Calculated properties

- C4H10Co2Cs2O12P4 [P21/c]: r²SCAN+rVV10 quadrupole coupling size (Co) 10.3 MHz, highest NQR line (Co) 2.19 MHz
- CaCuScTe3 (calcium copper scandium telluride) [Pnma]: r²SCAN+rVV10 quadrupole coupling size (Cu) 3.69 MHz, highest NQR line (Cu) 1.89 MHz, field gradient Vzz (Sc) 0.82 ×10²¹ V/m², field gradient's asymmetry (Sc) 0.77, quadrupole coupling size (Sc) 4.37 MHz, highest NQR line (Sc) 0.876 MHz
- RbKSnS3 (rubidium potassium tin sulfide) [P-1]: r²SCAN+rVV10 quadrupole coupling size (K) 1.26 MHz, highest NQR line (K) 0.639 MHz, field gradient Vzz (Sn) -14.0 ×10²¹ V/m², field gradient's asymmetry (Sn) 1
- Hf3ZrSe8 (hafnium zirconium selenide) [R-3m]: r²SCAN+rVV10 quadrupole coupling size (Zr) 8.17 MHz, highest NQR line (Zr) 2.45 MHz
- Ca2Ag4GaAl3 intermetallic [P-4m2]: r2SCAN quadrupole coupling size (Ga) 8.40 MHz, highest NQR line (Ga) 4.20 MHz
- KNa2Sn2I7 (potassium sodium tin iodide) [Imm2]: r²SCAN+rVV10 quadrupole coupling size (Na) 0.199 MHz, highest NQR line (Na) 0.100 MHz, field gradient Vzz (Sn) 1.78 ×10²¹ V/m², field gradient's asymmetry (Sn) 0.99
- AsBr2Cs5S4 [Amm2]: r²SCAN+rVV10 quadrupole coupling size (Br) 28.7 MHz, highest NQR line (Br) 14.4 MHz
- Mg2CuZn3 [R-3m]: r2SCAN quadrupole coupling size (Cu) 8.46 MHz, highest NQR line (Cu) 4.23 MHz, field gradient Vzz (Zn) -3.41 ×10²¹ V/m², field gradient's asymmetry (Zn) 0.19, quadrupole coupling size (Zn) 10.1 MHz, highest NQR line (Zn) 2.99 MHz